MACE-MPA-0 (machine-learned potential) predicts that orthorhombic NbGa (space group Cmcm) has a bulk modulus B of 173 GPa.
PBEsol gives rhombohedral In$_2$Al$_3$As$_4$P (space group R3m) a bulk modulus B of 67 GPa.